r2SCAN+rVV10 gives MoO5Se (space group P-1, triclinic) a magnetic moment of 0.00 μB/atom.
r2SCAN meta-GGA predicts that HTi2V3 (001) (space group I-4m2, tetragonal) has a work function of 3.91 eV.
r2SCAN+rVV10 predicts that B2Co2O3Se3 (space group P-3c1, trigonal) has a volume of 15.6 Å³/atom.
r2SCAN meta-GGA gives Cu5SSi2 (space group P-1, triclinic) a formation energy of -0.15 eV/atom.
r2SCAN meta-GGA gives CMnN2Th2 (space group Immm, orthorhombic) a shear modulus of 108 GPa and a Young's modulus of 271 GPa.
r2SCAN+U gives CaMn6O12Si (space group I4_1/acd, tetragonal) a formation energy of -2.38 eV/atom.
r2SCAN meta-GGA predicts that Al2HfO7Sr2 (001) (space group P-42_1m, tetragonal) has a surface energy of 1.10 J/m2.
BEEF-vdW against the same mixture relaxed again predicts that C2MoTa2 (space group P4/nmm, tetragonal) (compare: mixture) has an energy in BEEF-vdW above the mixture of its competing phases of -24 meV per atom.